thermal ALD of TiSi2 on Si-terminated C49-TiSi2(021) (axes a < c < b) from TiCpCl3, then Si3H8, doses: 10 Pa for 2 s then 100 Pa for 10 s, with 5 s purges / a mean-field microkinetic model on r²SCAN+rVV10//rev-vdW-DF2 (worse than guessing on published processes) (remark: this model missed its lab check; the model has no sink for the precursor's carbon, so any that stays limits growth; no growth of TiSi2, with solid SiC favoured; that may be false, as this functional puts deposition too far uphill) / net Si atom uptake per ALD cycle at 100 °C: 0.00 atoms/nm² / net Ti atom uptake per ALD cycle at 100 °C: 0.00 atoms/nm² / net Si atom uptake per ALD cycle at 200 °C: 0.00 atoms/nm² / net Ti atom uptake per ALD cycle at 200 °C: 0.00 atoms/nm² / net Si atom uptake per ALD cycle at 300 °C: 0.00 atoms/nm² / net Ti atom uptake per ALD cycle at 300 °C: 0.00 atoms/nm²